Simulation summary

| formula | space group | case | theory | remark | result |
|---|---|---|---|---|---|
| orthorhombic CV$_{2}$(001) surface | Pbcn, #60 | 5.0 Å thick film | r2SCAN meta-GGA | - | density of states within about 0.2 eV of the Fermi level 0.615 states/eV per atom |
| orthorhombic Ba$_{3}$Ti$_{2}$PbO$_{9}$ | Amm2, #38 | neutral oxygen interstitial (O$_{i}$), 30-atom supercell, elemental reference states | SevenNet-0+D3(BJ) (machine-learned potential) | - | formation energy 2.49 eV |
| orthorhombic TlCO2H(001) | Pnna, No. 52 | 5.8 Å slab | DFT (PBEsol) | - | electron affinity 3.66 eV |
| rhombohedral NdOF | R-3m | (11-20) surface, 5.9 Å film | DFT (PBEsol) | doubtful: the run may have ended in a false, metastable or unconverged electronic or spin state | surface energy 0.94 J/m² |
| SrCuSn$_{2}$ | - | slab model of the (001) surface, approximately 9 Å thick | HSE12s | - | density of states within about 0.2 eV of the Fermi level 0.387 states/eV per atom |
| rhombohedral HgZn$_{3}$S$_{3}$Se | R3m, #160 | - | HSE06 hybrid DFT | - | computed band gap 1.75 eV |
| monoclinic ordered AgBr$_{0.5}$Cl$_{1.5}$ | Pm, #6 | 2D slab, 1L | r²SCAN+D3(BJ) | - | formation energy -0.44 eV per atom |
| monoclinic Cs$_{3}$HSe$_{2}$O$_{8}$ | C2/m, #12 | - | DD-RSH-CAM | - | computed widest gap near the Fermi level 9.304 eV; computed gap between filled and empty levels 9.304 eV |
| Sc4Te5Se | C2 | - | HSE06 hybrid DFT | - | density 5.080 g/cm³; mean distance to the nearest neighbour 2.814 Å; lattice constant a 12.44 Å; lattice constant b 7.184 Å; lattice constant c 7.688 Å; β of the conventional cell 121.4 ° |
| Ti3CN2 | P4/nmm | (100) surface, 9.0 Å film | r2SCAN meta-GGA | - | density of states within about 0.2 eV of the Fermi level 0.402 states/eV per atom |
| tetragonal Mg$_{2}$ZnGa$_{9}$ | P4/mmm, #123 | neutral magnesium vacancy (V$_{Mg}$), 24-atom supercell, elemental reference states | r2SCAN meta-GGA | - | formation energy 0.49 eV |
| TiSnSb | Fddd | (100) surface, 8.2 Å film | HSE12 | doubtful: it includes the strain energy of another functional's geometry | surface energy 1.22 J/m² |